Computed values

When GaCaAsO (space group P6_3mc) is calculated with r2SCAN meta-GGA (remark: doubtful: two programs disagree under PBEsol), the electron band mass is 0.29 m₀. We ran DFT (PBEsol) on LaYSbO4I (space group I4/mmm) and found that its electron band mass is 0.40 m₀. We ran vdW-DF-C09 on Al2CuPSe2 (space group F222) (remark: doubtful) and found that its electron band mass is 0.25 m₀. When SnGeSi2O8 (space group P1) is calculated with LAK, the electron band mass is 0.60 m₀. We ran rSCAN on AlGa2ScN4 (space group Pm) and found that its electron band mass is 0.29 m₀. We ran vdW-DF2 on Bi2Ba2O2Te3 (space group C2/m) (remark: doubtful) and found that its electron band mass is 0.26 m₀. We ran r2SCAN meta-GGA on In6TeSe2S12 (space group I4/m) and found that its electron band mass is 0.30 m₀. When Ba5CaO6 (space group C2/m) is calculated with DFT (PBEsol) (remark: doubtful), the electron band mass is 0.51 m₀. When MgCdZn3Te5 (space group Cm) is calculated with r2SCAN meta-GGA, the electron band mass is 0.13 m₀. We ran DFT (PBEsol) on BaCaScTaO6 (space group F-43m) and found that its electron band mass is 0.54 m₀. We ran r2SCAN+rVV10 on a free-standing 2D crystal of SnPbTe2 (space group Amm2) (2 layers) and found that its electron band mass is 0.12 m₀. When AgBC4P3N (space group R3m) is calculated with DFT (PBEsol), the electron band mass is 1.86 m₀. We ran DFT (PBEsol) on cubic AlLaO3 and found that its electron band mass is 0.54 m₀. When Ba4Si3GeN8 (space group P-4) is calculated with TASK, the electron band mass is 1.00 m₀. When Cu3Na3P2Se4S4 (space group P1) is calculated with r2SCAN meta-GGA, the electron band mass is 0.32 m₀. When InSb3S2Te4 (space group P1) is calculated with vdW-DF, the electron band mass is 0.28 m₀. We ran r2SCAN+rVV10 on NbRb3S2Te2 (space group Fmm2) and found that its electron band mass is 1.04 m₀. When BiAcKCsTe4 (space group P2/m) is calculated with r2SCAN meta-GGA (remark: doubtful), the electron band mass is 0.27 m₀. We ran DFT (PBEsol) on BiZnSrH (space group P3m1) and found that its electron band mass is 0.04 m₀. When CuMgP (space group P6_3mc) is calculated with rev-vdW-DF2 (remark: doubtful), the electron band mass is 0.33 m₀. When a free-standing 2D crystal of HgPF6Br (space group P1) (1 layer) is calculated with HSE06+D3, the electron band mass is 0.47 m₀. We ran DFT (PBEsol) on Ga4AuAgCu2O8 (space group C2/m) and found that its electron band mass is 0.65 m₀. We ran rVV10 on a sheet of Hf3S5Te (space group P31m) (1 layer) and found that its electron band mass is 0.43 m₀. When CoRb3H6 (space group Fm-3m) is calculated with r2SCAN+rVV10, the electron band mass is 0.74 m₀.